Calculated properties

Crystal & Symmetry & Theory & Result & measured \\
\hline
tetragonal La$_{2}$ZnBi$_{4}$ intermetallic & P$\bar{4}$m2 & r2SCAN+rVV10 & plasma frequency 4.71 eV; root mean square (RMS) electron velocity on the Fermi surface 9.23 ×10⁵ m/s; product of electrical resistivity ρ and carrier mean free path λ 23.0 ×10⁻¹⁶ Ω m²; minimum plasma energy ħω_p 2.20 eV; maximum plasma frequency 5.55 eV; best-axis ρλ 17.4 ×10⁻¹⁶ Ω m² & - \\
Mg2Pd4Cu2B & I4/mmm & r²SCAN & first-neighbor distance r(Cu–B) 2.03 Å; first-neighbor distance r(Pd–B) 2.06 Å; first-neighbor distance r(Mg–Pd) 2.78 Å & - \\
trigonal cesium silver vanadium chloride CsAgV$_{2}$Cl$_{8}$ & P$\bar{3}$ & r2SCAN+U+rVV10 & average volume of cesium atoms by Bader partitioning 37.3 Å3; average volume of silver atoms by Bader partitioning 18.8 Å3; average volume of vanadium atoms by Bader partitioning 11.2 Å3; average volume of chlorine atoms by Bader partitioning 31.6 Å3 & - \\
rhombohedral SrPd$_{4}$CuSn$_{2}$ intermetallic & R$\bar{3}$m & r²SCAN & 450 nm reflectance 44 %; 550 nm reflectance 54 %; 633 nm reflectance 60 %; 650 nm reflectance 62 % & - \\
cubic RhPS & P2$_{1}$3 & r²SCAN & first-order pressure coefficient of the electronic gap 12.3 meV/GPa; calculated band gap volume deformation potential -2.13 eV; calculated V(∂E$_{g}$^dir/∂V) -2.15 eV; bulk modulus of elasticity 174 GPa & - \\
orthorhombic lanthanum magnesium silicide La$_{3}$Mg$_{4}$Si$_{4}$ & Immm & r²SCAN & interband contribution to ε$_{2}$ at 0.5 eV 23; interband contribution to ε$_{2}$ at 0.75 eV 23; interband contribution to ε$_{2}$ at 1 eV 20; interband contribution to ε$_{2}$ at 1.25 eV 17; interband contribution to ε$_{2}$ at 1.5 eV 19; interband contribution to ε$_{2}$ at 2 eV 14 & - \\
monoclinic TiGeTe$_{6}$ & C2/m & r2SCAN+rVV10 & shear modulus G 15.6 GPa; Young's modulus 38.8 GPa; Poisson's ratio (μ) 0.24; mass density 6.18 g/cc; bulk modulus of elasticity 22.5 GPa; Ranganathan–Ostoja-Starzewski anisotropy index 2.0 & TiGeTe6 (monoclinic): density = 6.39 g/cm³ (single crystal, 113 K, X-ray density) \\
Mg4TaRh5 & P4/mmm & r²SCAN & B$_{0}$ 139 GPa & - \\
BaHo2CuO5 & Pnma & r²SCAN & total magnetic moment μ$_{tot}$ excluding 4f electrons 0.00 μB per formula unit & - \\
monoclinic hafnium zirconium palladium phosphide HfZr$_{2}$Pd$_{4}$P$_{4}$ & Pm & r²SCAN & 5d-projected local density of states at the Fermi level per eV per hafnium atom 0.11; 4d-projected local density of states at the Fermi level per eV per zirconium atom 0.21; 4d-projected local density of states at the Fermi level per eV per palladium atom 0.069; 3p-projected local density of states at the Fermi level per eV per phosphorus atom 0.066 & - \\
triclinic C$_{8}$H$_{11}$ClOPtS & P$\bar{1}$ & r2SCAN+rVV10 & average volume of platinum atoms by Bader partitioning 23.1 Å3; average volume of hydrogen atoms by Bader partitioning 6.3 Å3; average volume of carbon atoms by Bader partitioning 11.4 Å3; average volume of oxygen atoms by Bader partitioning 19.9 Å3; average volume of sulfur atoms by Bader partitioning 10.1 Å3; average volume of chlorine atoms by Bader partitioning 27.5 Å3 & - \\
tetragonal BaCoAl$_{6}$ intermetallic & P4/mmm & r²SCAN & ρλ product along the least favorable axis 27.2 ×10⁻¹⁶ Ω m² & - \\